First-principles data

compound	symmetry	case	method	substitution energy [eV]
A15 Nb3In	-	Li_In, 1 out of 8	GGA-PBEsol	1.79
Pd-In compound Pd2In3	P-3m1	Y_In (11-fold site), 1 out of 18	GGA-PBEsol	-0.58
magnesium indium tin arsenide (MgIn2SnAs4)	I-42m	Bi_Mg, 1 out of 5	GGA-PBEsol	2.45
Ag1 Al1 Ge1 Se4	I-4	Br_Se, 1 out of 20	MACE-MPA-0 (machine-learned potential)	-0.15